At the rev-vdW-DF2//r²SCAN+rVV10 level, the reaction O(surface) + Cl2(g) → 2 Cl(surface) + 1/2 O2(g) on originally adsorbate-free amorphous HfO2 following oxygen-to-chlorine exchange (7.5 O removed per nm², 2 Cl added per O removed) (1.20 nm² cell) (remark: not checked against measurements; a rebuilt layer, which a real surface needn't reach; one patch of a glass that a learned potential made; the slab may be too thin) shows a mean reaction energy (from zero up to this coverage) of -0.20 eV.